{"compound": "SiC", "space_group": "F-43m", "system": "Si_C at the C core of the Lomer edge dislocation, Burgers vector 1/2⟨110⟩, line along ⟨110⟩, glide plane (001), core structure: 5/7 ring, one defect per 12.3 Å of line", "method": "DFT (r2SCAN)", "remark": "not checked against measurements; the crystal between the cell's cores is strongly sheared", "(+1/0) transition level above the bulk valence band maximum for the defect in bulk material [eV]": 0.12}
{"compound": "Si", "space_group": "Fd-3m", "system": "Zr on an interstitial site at the Shockley partial with a 90° angle between Burgers vector and dislocation line, Burgers vector 1/6⟨112⟩, line along ⟨110⟩, glide plane (111), core structure: glide set, with the double-period reconstruction, one defect per 15.4 Å of line", "method": "DFT (r2SCAN)", "remark": "not checked against measurements", "(+1/0) transition level above the bulk valence band maximum for the defect at the dislocation core [eV]": 0.37, "(+1/0) transition level above the bulk valence band maximum for the defect in bulk material [eV]": 0.64, "(0/-1) transition level above the bulk valence band maximum for the defect in bulk material [eV]": 0.70}